Compound; Space group; Case; Method; Ionization energy [eV]
In2Sr2O5; C2/m; (100)-oriented surface, 4.8 Å thick; PBEsol; 4.0
HgSn2S3; I4/mmm; (100)-oriented surface, 8.1 Å thick; PBEsol; 4.7
In2GeS; I-42d; (110)-oriented surface, 4.2 Å thick; WC; 4.9
PdRb2H4; I4/mmm; (100)-oriented surface, 9.0 Å thick; r2SCAN+rVV10; 4.7
ordered ZrS0.5Se1.5; Pmn21; isolated sheet, 1 ML; r2SCAN+D3(BJ); 6.1
Ba2CaWO6 (barium calcium tungstate); Fm-3m; (110)-oriented surface, 11.8 Å thick; TM; 5.0
PbO2 (lead dioxide); -; (110) thin film, t ≈ 9 Å, outermost O atoms replaced with Se; optB88-vdW; 6.4
PbSrSe2; P4/mmm; (110)-oriented surface, 9.2 Å thick; r2SCAN+SOC; 4.4
La2OSe2; Cmc21; (110) surface, 16.1 Å film; LDA; 5.1
HgMnTe2; R-3m; (11-20)-oriented surface, 3.8 Å thick; HSE06; 5.6
AlSnO3; P-31m; (10-11) surface, 10.8 Å film; HSE06; 7.6
Hf2SnSe6; -; Pb substituting for Sn in a sheet, 1 in 4; sX-LDA; 6.5